First-principles data

With HSE06 hybrid DFT, we obtain for the La(Hf)–W(Hf) complex in monoclinic HfO2 (P2_1/c) (charge -2, spin 3/2, about C1 symmetry, nucleus: W with 6 O at 2.03 to 2.20 Å, part of the defect and with the most spin) a Voronoi spin population of the atom of 2.239 electrons, a site-projected net spin of s character (PAW sphere) of 0.105 electrons, a site-projected net spin of p character (PAW sphere) of 0.005 electrons, a d-orbital spin population in the atom's PAW sphere of 2.097 electrons and a f-projected spin magnetization within the atom's PAW sphere of 0.002 electrons.
With PBEsol on HSE06 geometries, we obtain for the O(C)–Sc(Si) complex in 4H-CSi (4H polytype, charge 0, spin 1/2, on the hexagonal site of C and the quasi-cubic site of Si, about C1 symmetry, nucleus: Si with 4 C at 1.83 to 1.90 Å, 3.06 Å from the atom with the most spin) a Voronoi spin population of the atom of 0.012 electrons.